formula & case & method & remark & result \\
\hline
otherwise H-covered Si(111) & reaction SiCl4(g) → SiCl3* + Cl* (dissociative adsorption) at two neighbouring top atoms (bare Si and bare Si), 1.15 nm² cell & r²SCAN+rVV10 & not checked against measurements & energy of adsorption before reaction, with negative values for bound states -0.35 eV; energy of the product relative to the separated reactants -2.58 eV \\
low-cristobalite SiO₂(101) carrying 4.9 single silanol (≡Si–OH) sites per nm² & etch step (*O)Si(CH3)3 + HCl(g) → *OH + SiCl(CH3)3(g) (HCl breaking the last Si-O back bond), periodic slab with a lateral area of 1.63 nm² & r²SCAN+rVV10 & not checked against measurements & energy change on adsorption of the intact reactant (negative if bound) -0.28 eV; overall reaction energy (isolated reactants to isolated products) 0.24 eV; energy of the adsorbed products relative to the separated reactants -0.28 eV; desorption energy of the gas-phase product 0.51 eV \\